Simulation summary

Formula  Symmetry  System  Functional  Density of states within about 0.4 eV of the Fermi energy [states/eV per atom]
RuO2 (ruthenium dioxide)  P42/mnm  Ag_Ru, 1-in-8 replacement  HSE  0.310